Relaxed structures from a DFT study of these cases:
- atomic C on the Si-terminated C49-TiSi2(021) surface; axes a < c < b, 1.2 C atoms/nm²
- subsurface interstitial C under the Si-terminated C49-TiSi2(021) surface; axes a < c < b, 1.2 C atoms/nm²
- inward diffusion of C at the Si-terminated C49-TiSi2(021) surface; axes a < c < b, 1.2 C atoms/nm²
- outward diffusion of C at the Si-terminated C49-TiSi2(021) surface; axes a < c < b, 1.2 C atoms/nm²
- the transition state for diffusion of C into the Si-terminated C49-TiSi2(021) surface; axes a < c < b, 1.2 C atoms/nm²

They can include metastable forms, forms that only their symmetry keeps from distorting, and reference structures, such as a clean host or a free molecule. Many lattices were held, and may come from another functional. Learned potentials proposed many of the starting structures, and made any amorphous part.

A slab (1 C, 48 Si and 24 Ti atoms), relaxed in rev-vdW-DF2 with the first 24 atoms held:
73
Lattice="9.3262 0 0 -3.2944 8.7249 0 0 0 25.3" pbc="T T F"
Si 5.663 0.383 5.5
Si 7.674 3.291 5.5
Si 0.358 6.2 5.5
Si 3.088 2.163 5.871
Si 5.099 5.072 5.871
Si -2.217 7.98 5.871
Ti 8.273 0.728 6.526
Ti 0.958 3.636 6.526
Ti 2.968 6.545 6.526
Ti 5.544 2.615 6.798
Ti -1.771 5.523 6.798
Ti 0.239 8.431 6.798
Si 1.403 1.179 7.454
Si 3.414 4.087 7.454
Si 5.425 6.996 7.454
Si 6.144 0.051 7.824
Si 8.154 2.959 7.824
Si 0.839 5.868 7.824
Si 4.296 1.328 8.66
Si 6.307 4.237 8.66
Si -1.009 7.145 8.66
Si 9.037 0.2 9.031
Si 1.721 3.109 9.031
Si 3.732 6.017 9.031
Ti 6.915 1.667 9.701
Ti -0.401 4.576 9.704
Ti 1.609 7.484 9.704
Ti 2.176 0.648 10.005
Ti 4.184 3.555 10.009
Ti 6.194 6.46 10.005
Si 0.047 2.12 10.628
Si 2.058 5.025 10.634
Si 4.065 7.932 10.628
Si 4.777 0.997 10.988
Si 6.787 3.904 10.988
Si -0.528 6.813 10.989
Si -2.365 8.082 11.847
Si 2.956 2.257 11.876
Si 4.964 5.162 11.876
Si 7.673 1.143 12.218
Si 0.358 4.06 12.225
Si 2.36 6.956 12.225
Ti -1.771 5.516 12.843
Ti 0.246 8.433 12.843
Ti 5.553 2.608 12.854
Ti 0.811 1.589 13.137
Ti 4.831 7.405 13.137
Ti 2.817 4.5 13.15
Si 5.995 0.148 13.806
Si 8.011 3.064 13.806
Si 0.672 5.983 13.835
Si 3.493 1.888 14.217
Si 5.499 4.79 14.217
Si -1.855 7.73 14.165
Si 8.909 0.289 15.002
Si 1.631 3.173 15.002
Si 3.639 6.078 15.003
Si 6.292 2.097 15.457
Si -1.038 5.002 15.462
Si 0.986 7.929 15.462
Ti 2.124 0.631 16.025
Ti 4.134 3.589 16.043
Ti 6.192 6.516 16.026
Ti -0.528 2.527 16.259
Ti 1.476 5.427 16.281
Ti 3.481 8.326 16.259
Si 4.711 1.09 17.009
Si 6.676 3.933 17.009
Si -0.54 6.821 17.172
Si 1.829 3.014 17.324
Si 3.858 5.949 17.324
C -1.994 7.826 17.397
Si 9.145 0.125 17.457

A slab (1 C, 48 Si and 24 Ti atoms), relaxed in rev-vdW-DF2 with the first 24 atoms held:
73
Lattice="9.3262 0 0 -3.2944 8.7249 0 0 0 25.3" pbc="T T F"
Si 5.663 0.383 5.5
Si 7.674 3.291 5.5
Si 0.358 6.2 5.5
Si 3.088 2.163 5.871
Si 5.099 5.072 5.871
Si -2.217 7.98 5.871
Ti 8.273 0.728 6.526
Ti 0.958 3.636 6.526
Ti 2.968 6.545 6.526
Ti 5.544 2.615 6.798
Ti -1.771 5.523 6.798
Ti 0.239 8.431 6.798
Si 1.403 1.179 7.454
Si 3.414 4.087 7.454
Si 5.425 6.996 7.454
Si 6.144 0.051 7.824
Si 8.154 2.959 7.824
Si 0.839 5.868 7.824
Si 4.296 1.328 8.66
Si 6.307 4.237 8.66
Si -1.009 7.145 8.66
Si 9.037 0.2 9.031
Si 1.721 3.109 9.031
Si 3.732 6.017 9.031
Ti 6.916 1.666 9.703
Ti -0.399 4.575 9.703
Ti 1.61 7.483 9.702
Ti 2.177 0.644 10.009
Ti 4.184 3.553 10.007
Ti 6.196 6.464 10.007
Si 0.048 2.116 10.634
Si 2.059 5.027 10.631
Si 4.067 7.931 10.631
Si 4.775 0.996 10.987
Si 6.787 3.905 10.985
Si -0.529 6.814 10.987
Si 2.948 2.257 11.87
Si 4.965 5.164 11.871
Si -2.354 8.078 11.87
Si 7.668 1.141 12.223
Si 0.358 4.057 12.223
Si 2.361 6.964 12.222
Ti 5.547 2.615 12.839
Ti -1.771 5.521 12.838
Ti 0.241 8.43 12.857
Ti 2.823 4.496 13.138
Ti 4.833 7.405 13.138
Ti 0.806 1.592 13.175
Si 5.985 0.153 13.817
Si 7.993 3.071 13.788
Si 0.687 5.981 13.817
Si 3.49 1.897 14.206
Si 5.497 4.797 14.216
Si -1.826 7.698 14.206
Si 8.921 0.241 15.004
Si 1.643 3.202 15.004
Si 3.634 6.084 14.984
Si 6.277 2.103 15.461
Si -1.034 5.018 15.461
Si 0.987 7.914 15.506
Ti 2.138 0.671 16.042
Ti 4.141 3.571 16.022
Ti 6.165 6.499 16.022
Ti -0.549 2.529 16.233
Ti 1.482 5.416 16.268
Ti 3.499 8.334 16.268
Si 4.719 1.073 17.032
Si 6.678 3.981 17.003
Si -0.621 6.84 17.032
Si 3.858 5.93 17.297
Si 9.115 0.11 17.433
Si 1.833 3.067 17.433
C 0.887 1.536 17.529

A slab (1 C, 48 Si and 24 Ti atoms), relaxed in rev-vdW-DF2 with the first 24 atoms held:
73
Lattice="9.3262 0 0 -3.2944 8.7249 0 0 0 25.3" pbc="T T F"
Si 5.663 0.383 5.5
Si 7.674 3.291 5.5
Si 0.358 6.2 5.5
Si 3.088 2.163 5.871
Si 5.099 5.072 5.871
Si -2.217 7.98 5.871
Ti 8.273 0.728 6.526
Ti 0.958 3.636 6.526
Ti 2.968 6.545 6.526
Ti 5.544 2.615 6.798
Ti -1.771 5.523 6.798
Ti 0.239 8.431 6.798
Si 1.403 1.179 7.454
Si 3.414 4.087 7.454
Si 5.425 6.996 7.454
Si 6.144 0.051 7.824
Si 8.154 2.959 7.824
Si 0.839 5.868 7.824
Si 4.296 1.328 8.66
Si 6.307 4.237 8.66
Si -1.009 7.145 8.66
Si 9.037 0.2 9.031
Si 1.721 3.109 9.031
Si 3.732 6.017 9.031
Ti 6.917 1.666 9.708
Ti -0.408 4.579 9.694
Ti 1.604 7.489 9.694
Ti 2.172 0.637 10.009
Ti 4.181 3.557 10.017
Ti 6.203 6.468 10.009
Si 0.047 2.11 10.637
Si 2.04 5.037 10.602
Si 4.074 7.935 10.637
Si 4.788 0.981 10.991
Si 6.806 3.899 10.991
Si -0.541 6.821 10.991
Si 2.964 2.209 11.872
Si 5.012 5.172 11.872
Si -2.365 8.082 11.884
Si 7.669 1.146 12.244
Si 0.336 4.046 12.195
Si 2.365 6.982 12.195
Ti 5.562 2.602 12.849
Ti -1.756 5.517 12.886
Ti 0.25 8.419 12.886
Ti 2.872 4.462 13.01
Ti 0.815 1.615 13.164
Ti 4.809 7.392 13.164
Si 5.982 0.148 13.847
Si 8.006 3.076 13.847
Si 0.598 6.034 13.824
Si 3.489 1.913 14.234
Si 5.475 4.785 14.234
Si -1.854 7.729 14.227
C 1.963 5.09 14.738
Si 8.909 0.289 15.005
Si 1.622 3.232 15.064
Si 3.581 6.066 15.064
Si 6.284 2.103 15.475
Si -1.107 5.035 15.584
Si 0.93 7.982 15.584
Ti 2.09 0.714 16.027
Ti 6.103 6.518 16.027
Ti 4.154 3.576 16.101
Ti -0.551 2.537 16.292
Ti 3.464 8.344 16.292
Ti 1.408 5.474 16.6
Si 4.707 1.13 17.084
Si 6.637 3.922 17.084
Si -0.738 6.958 17.088
Si 9.135 0.132 17.319
Si 1.839 2.993 17.404
Si 3.881 5.947 17.405

A slab (1 C, 48 Si and 24 Ti atoms), relaxed in rev-vdW-DF2 with the first 24 atoms held:
73
Lattice="9.3262 0 0 -3.2944 8.7249 0 0 0 25.3" pbc="T T F"
Si 5.663 0.383 5.5
Si 7.674 3.291 5.5
Si 0.358 6.2 5.5
Si 3.088 2.163 5.871
Si 5.099 5.072 5.871
Si -2.217 7.98 5.871
Ti 8.273 0.728 6.526
Ti 0.958 3.636 6.526
Ti 2.968 6.545 6.526
Ti 5.544 2.615 6.798
Ti -1.771 5.523 6.798
Ti 0.239 8.431 6.798
Si 1.403 1.179 7.454
Si 3.414 4.087 7.454
Si 5.425 6.996 7.454
Si 6.144 0.051 7.824
Si 8.154 2.959 7.824
Si 0.839 5.868 7.824
Si 4.296 1.328 8.66
Si 6.307 4.237 8.66
Si -1.009 7.145 8.66
Si 9.037 0.2 9.031
Si 1.721 3.109 9.031
Si 3.732 6.017 9.031
Ti 6.914 1.667 9.706
Ti -0.401 4.576 9.706
Ti 1.612 7.482 9.706
Ti 2.174 0.646 10.007
Ti 4.183 3.552 10.003
Ti 6.197 6.466 10.003
Si 0.047 2.117 10.631
Si 2.058 5.028 10.631
Si 4.065 7.932 10.631
Si 4.777 0.994 10.99
Si 6.786 3.906 10.988
Si -0.526 6.813 10.99
Si 4.944 5.178 11.841
Si 2.958 2.254 11.874
Si -2.348 8.069 11.874
Si 7.665 1.142 12.222
Si 0.355 4.059 12.222
Si 2.36 6.965 12.24
Ti 5.547 2.61 12.844
Ti -1.765 5.522 12.844
Ti 0.245 8.427 12.858
Ti 0.818 1.584 13.137
Ti 2.818 4.498 13.149
Ti 4.83 7.408 13.149
Si 5.99 0.165 13.831
Si 8.016 3.055 13.784
Si 0.678 5.971 13.831
Si 5.463 4.82 14.147
Si 3.487 1.889 14.214
Si -1.819 7.704 14.215
Si 8.954 0.278 14.999
Si 1.619 3.159 14.999
Si 3.641 6.08 15.036
Si 6.309 2.2 15.494
Si -1.113 4.954 15.494
Si 0.987 7.914 15.521
Ti 2.132 0.675 16.028
Ti 4.19 3.588 16.002
Ti 6.166 6.447 16.002
Ti -0.585 2.553 16.243
Ti 1.472 5.394 16.283
Ti 3.516 8.35 16.283
C 6.784 3.906 16.513
Si 4.704 1.1 17.01
Si -0.651 6.844 17.01
Si 9.165 0.134 17.316
Si 1.828 3.012 17.316
Si 3.93 5.88 17.379
Si 5.919 4.505 18.04

A slab (1 C, 48 Si and 24 Ti atoms), relaxed in rev-vdW-DF2 with the first 24 atoms held:
73
Lattice="9.3262 0 0 -3.2944 8.7249 0 0 0 25.3" pbc="T T F"
Si 5.663 0.383 5.5
Si 7.674 3.291 5.5
Si 0.358 6.2 5.5
Si 3.088 2.163 5.871
Si 5.099 5.072 5.871
Si -2.217 7.98 5.871
Ti 8.273 0.728 6.526
Ti 0.958 3.636 6.526
Ti 2.968 6.545 6.526
Ti 5.544 2.615 6.798
Ti -1.771 5.523 6.798
Ti 0.239 8.431 6.798
Si 1.403 1.179 7.454
Si 3.414 4.087 7.454
Si 5.425 6.996 7.454
Si 6.144 0.051 7.824
Si 8.154 2.959 7.824
Si 0.839 5.868 7.824
Si 4.296 1.328 8.66
Si 6.307 4.237 8.66
Si -1.009 7.145 8.66
Si 9.037 0.2 9.031
Si 1.721 3.109 9.031
Si 3.732 6.017 9.031
Ti 6.892 1.677 9.734
Ti -0.377 4.559 9.694
Ti 1.593 7.501 9.734
Ti 2.177 0.627 10.023
Ti 4.204 3.558 10.023
Ti 6.187 6.469 9.998
Si 0.041 2.111 10.629
Si 2.061 5.032 10.629
Si 4.048 7.947 10.64
Si 6.82 3.957 10.957
Si -0.566 6.764 10.957
Si 4.697 1.051 11.062
Si 2.712 2.423 11.708
Si 4.992 5.197 11.889
Si -2.372 8.036 11.889
Si 7.725 1.159 12.234
Si 0.375 4.039 12.233
Si 2.371 6.905 12.233
Ti 5.708 2.768 12.874
Ti -1.734 5.497 12.873
Ti 0.154 8.224 12.874
C 4.689 1.057 12.992
Ti 4.797 7.43 13.146
Ti 0.842 1.566 13.158
Ti 2.854 4.475 13.158
Si 6.06 0.108 13.881
Si 8.077 3.054 13.884
Si 0.723 5.906 13.884
Si 3.417 1.936 14.097
Si 5.525 4.868 14.26
Si -1.876 7.653 14.26
Si 8.936 0.269 15.029
Si 1.588 3.201 15.026
Si 3.632 6.086 15.029
Si 6.326 2.155 15.548
Si 0.945 7.862 15.549
Si -1.034 5.013 15.571
Ti 2.117 0.677 15.972
Ti 4.136 3.597 15.972
Ti 6.129 6.509 16.104
Ti -0.511 2.513 16.334
Ti 1.489 5.407 16.334
Ti 3.466 8.35 16.273
Si 4.638 1.092 16.976
Si 6.695 3.983 17.119
Si -0.635 6.871 17.119
Si 1.9 2.985 17.327
Si 9.158 0.11 17.352
Si 3.859 5.936 17.352

A slab (1 C, 48 Si and 24 Ti atoms), relaxed in rev-vdW-DF2 with the first 24 atoms held:
73
Lattice="9.3262 0 0 -3.2944 8.7249 0 0 0 25.3" pbc="T T F"
Si 5.663 0.383 5.5
Si 7.674 3.291 5.5
Si 0.358 6.2 5.5
Si 3.088 2.163 5.871
Si 5.099 5.072 5.871
Si -2.217 7.98 5.871
Ti 8.273 0.728 6.526
Ti 0.958 3.636 6.526
Ti 2.968 6.545 6.526
Ti 5.544 2.615 6.798
Ti -1.771 5.523 6.798
Ti 0.239 8.431 6.798
Si 1.403 1.179 7.454
Si 3.414 4.087 7.454
Si 5.425 6.996 7.454
Si 6.144 0.051 7.824
Si 8.154 2.959 7.824
Si 0.839 5.868 7.824
Si 4.296 1.328 8.66
Si 6.307 4.237 8.66
Si -1.009 7.145 8.66
Si 9.037 0.2 9.031
Si 1.721 3.109 9.031
Si 3.732 6.017 9.031
Ti 6.916 1.67 9.7
Ti -0.397 4.573 9.705
Ti 1.607 7.482 9.7
Ti 2.175 0.648 10.011
Ti 4.183 3.553 10.011
Ti 6.196 6.462 10.008
Si 0.056 2.118 10.64
Si 2.06 5.016 10.64
Si 4.067 7.934 10.624
Si 4.773 0.999 10.974
Si 6.795 3.91 10.984
Si -0.53 6.804 10.984
Si 2.94 2.266 11.881
Si 4.97 5.159 11.876
Si -2.344 8.07 11.876
Si 7.679 1.15 12.214
Si 2.363 6.951 12.214
Si 0.358 4.051 12.254
Ti 5.542 2.612 12.813
Ti 0.241 8.434 12.813
Ti -1.744 5.504 12.873
Ti 4.843 7.397 13.107
Ti 0.805 1.588 13.168
Ti 2.82 4.502 13.168
Si 6 0.15 13.766
Si 7.985 3.054 13.826
Si 0.69 5.993 13.826
Si 3.512 1.871 14.211
Si 5.534 4.772 14.215
Si -1.783 7.679 14.215
Si 8.96 0.166 14.996
Si 3.736 6.1 14.996
Si 1.604 3.189 15.077
Si 6.193 2.078 15.406
Si 0.97 8.014 15.407
Si -1.004 4.992 15.662
Ti 2.101 0.712 15.98
Ti 4.097 3.6 15.98
Ti 6.206 6.455 16.031
Ti 3.453 8.359 16.214
Ti -0.691 2.337 16.255
Ti 1.591 5.637 16.255
C 0.431 4 16.433
Si 4.632 1.096 17.027
Si 6.536 3.83 17.062
Si -0.549 7.072 17.061
Si 9.139 0.01 17.335
Si 3.945 5.989 17.334
Si 1.797 3.056 17.511

A slab (1 C, 48 Si and 24 Ti atoms), relaxed in rev-vdW-DF2 with the first 24 atoms held:
73
Lattice="9.3262 0 0 -3.2944 8.7249 0 0 0 25.3" pbc="T T F"
Si 5.663 0.383 5.5
Si 7.674 3.291 5.5
Si 0.358 6.2 5.5
Si 3.088 2.163 5.871
Si 5.099 5.072 5.871
Si -2.217 7.98 5.871
Ti 8.273 0.728 6.526
Ti 0.958 3.636 6.526
Ti 2.968 6.545 6.526
Ti 5.544 2.615 6.798
Ti -1.771 5.523 6.798
Ti 0.239 8.431 6.798
Si 1.403 1.179 7.454
Si 3.414 4.087 7.454
Si 5.425 6.996 7.454
Si 6.144 0.051 7.824
Si 8.154 2.959 7.824
Si 0.839 5.868 7.824
Si 4.296 1.328 8.66
Si 6.307 4.237 8.66
Si -1.009 7.145 8.66
Si 9.037 0.2 9.031
Si 1.721 3.109 9.031
Si 3.732 6.017 9.031
Ti 6.916 1.666 9.701
Ti -0.401 4.575 9.701
Ti 1.611 7.483 9.701
Ti 2.177 0.647 10.008
Ti 4.185 3.551 10.008
Ti 6.195 6.463 10.014
Si 0.049 2.115 10.632
Si 2.06 5.023 10.632
Si 4.072 7.931 10.634
Si 4.776 0.997 10.984
Si 6.787 3.9 10.983
Si -0.525 6.815 10.983
Si 2.954 2.256 11.88
Si 4.954 5.162 11.871
Si -2.352 8.083 11.871
Si 7.669 1.143 12.224
Si 0.355 4.053 12.228
Si 2.367 6.963 12.224
Ti 5.551 2.606 12.843
Ti -1.776 5.526 12.822
Ti 0.25 8.428 12.843
Ti 0.814 1.594 13.142
Ti 2.818 4.492 13.142
Ti 4.837 7.402 13.152
Si 6.006 0.146 13.818
Si 7.997 3.067 13.799
Si 0.683 5.977 13.799
Si 3.509 1.873 14.222
Si 5.494 4.794 14.209
Si -1.817 7.708 14.209
Si 8.947 0.278 15.015
Si 1.678 3.138 15.05
Si 3.627 6.073 15.015
Si -1.063 5.033 15.377
Si 6.274 2.096 15.496
Si 0.982 7.932 15.496
Ti 2.124 0.683 16.013
Ti 4.133 3.588 16.013
Ti 6.147 6.496 15.991
Ti -0.531 2.617 16.292
Ti 1.386 5.389 16.292
Ti 3.507 8.322 16.279
Si 6.643 4.03 16.969
Si -0.696 6.903 16.969
Si 4.726 1.031 17.057
Si 9.169 0.171 17.338
Si 3.805 5.903 17.338
C 0.397 4.024 17.401
Si 1.937 2.959 17.491

A slab (1 C, 48 Si and 24 Ti atoms), relaxed in rev-vdW-DF2 with the first 24 atoms held:
73
Lattice="9.3262 0 0 -3.2944 8.7249 0 0 0 25.3" pbc="T T F"
Si 5.663 0.383 5.5
Si 7.674 3.291 5.5
Si 0.358 6.2 5.5
Si 3.088 2.163 5.871
Si 5.099 5.072 5.871
Si -2.217 7.98 5.871
Ti 8.273 0.728 6.526
Ti 0.958 3.636 6.526
Ti 2.968 6.545 6.526
Ti 5.544 2.615 6.798
Ti -1.771 5.523 6.798
Ti 0.239 8.431 6.798
Si 1.403 1.179 7.454
Si 3.414 4.087 7.454
Si 5.425 6.996 7.454
Si 6.144 0.051 7.824
Si 8.154 2.959 7.824
Si 0.839 5.868 7.824
Si 4.296 1.328 8.66
Si 6.307 4.237 8.66
Si -1.009 7.145 8.66
Si 9.037 0.2 9.031
Si 1.721 3.109 9.031
Si 3.732 6.017 9.031
Ti 6.902 1.664 9.689
Ti -0.378 4.559 9.722
Ti 1.608 7.497 9.689
Ti 2.169 0.649 10.037
Ti 4.18 3.558 10.037
Ti 6.202 6.458 9.985
Si 0.016 2.086 10.606
Si 2.075 5.064 10.607
Si 4.069 7.933 10.616
Si 4.788 0.988 10.982
Si 6.797 3.894 10.984
Si -0.515 6.807 10.984
Si 5.032 5.188 11.869
Si -2.35 8.001 11.869
Si 2.993 2.229 12.007
Si 7.597 1.147 12.209
Si 0.311 4.083 12.197
Si 2.337 7.029 12.209
Ti 5.523 2.625 12.855
Ti -1.722 5.489 12.86
Ti 0.222 8.447 12.855
Ti 0.659 1.429 13.147
C 1.693 3.128 13.063
Ti 2.917 4.695 13.147
Ti 4.819 7.415 13.144
Si 7.954 3.04 13.842
Si 0.692 6.026 13.842
Si 5.993 0.155 13.86
Si 5.53 4.826 14.231
Si -1.834 7.663 14.231
Si 3.778 1.687 14.445
Si 1.753 3.086 14.96
Si 8.923 0.193 15.072
Si 3.698 6.126 15.072
Si 6.302 2.105 15.541
Si -1.005 4.993 15.498
Si 0.984 7.903 15.541
Ti 2.106 0.65 16.021
Ti 4.157 3.617 16.021
Ti 6.165 6.484 16.087
Ti -0.497 2.506 16.245
Ti 1.502 5.396 16.245
Ti 3.471 8.346 16.322
Si 4.643 1.089 17.082
Si 6.721 3.962 17.07
Si -0.606 6.855 17.07
Si 1.839 3.027 17.316
Si 9.155 0.112 17.381
Si 3.856 5.937 17.381

A slab (1 C, 48 Si and 24 Ti atoms), relaxed in rev-vdW-DF2 with the first 24 atoms held:
73
Lattice="9.3262 0 0 -3.2944 8.7249 0 0 0 25.3" pbc="T T F"
Si 5.663 0.383 5.5
Si 7.674 3.291 5.5
Si 0.358 6.2 5.5
Si 3.088 2.163 5.871
Si 5.099 5.072 5.871
Si -2.217 7.98 5.871
Ti 8.273 0.728 6.526
Ti 0.958 3.636 6.526
Ti 2.968 6.545 6.526
Ti 5.544 2.615 6.798
Ti -1.771 5.523 6.798
Ti 0.239 8.431 6.798
Si 1.403 1.179 7.454
Si 3.414 4.087 7.454
Si 5.425 6.996 7.454
Si 6.144 0.051 7.824
Si 8.154 2.959 7.824
Si 0.839 5.868 7.824
Si 4.296 1.328 8.66
Si 6.307 4.237 8.66
Si -1.009 7.145 8.66
Si 9.037 0.2 9.031
Si 1.721 3.109 9.031
Si 3.732 6.017 9.031
Ti 6.916 1.67 9.712
Ti -0.389 4.567 9.742
Ti 1.607 7.482 9.712
Ti 2.157 0.605 9.961
Ti 4.217 3.585 9.961
Ti 6.189 6.467 10.035
Si 0.042 2.115 10.661
Si 2.057 5.03 10.661
Si 4.063 7.937 10.653
Si 4.759 1.008 10.956
Si 6.775 3.905 11.015
Si -0.534 6.824 11.015
Si 2.789 2.37 11.543
Si 4.951 5.148 11.924
Si -2.341 8.091 11.924
Si 7.66 1.156 12.258
Si 0.345 4.06 12.287
Si 2.351 6.967 12.258
Ti 5.436 2.585 12.862
Ti -1.783 5.531 12.893
Ti 0.229 8.542 12.862
Ti 0.876 1.619 13.244
C 3.18 2.1 13.242
Ti 2.816 4.426 13.244
Ti 4.824 7.411 13.185
Si 5.989 0.158 13.866
Si 7.978 3.061 13.872
Si 0.681 5.996 13.872
Si 5.469 4.764 14.296
Si -1.798 7.741 14.296
Si 3.797 1.673 14.863
Si 8.944 0.268 15.064
Si 3.635 6.08 15.064
Si 1.757 3.084 15.208
Si -1.032 5.012 15.51
Si 6.249 2.118 15.616
Si 0.952 7.947 15.616
Ti 6.141 6.5 16.055
Ti 2.019 0.658 16.342
Ti -0.553 2.537 16.317
Ti 4.119 3.695 16.342
Ti 1.452 5.438 16.317
Ti 3.46 8.354 16.28
Si 6.705 3.995 17.111
Si -0.642 6.857 17.112
Si 4.73 1.028 17.291
Si 9.048 0.111 17.409
Si 3.819 6.037 17.41
Si 1.724 3.106 17.548
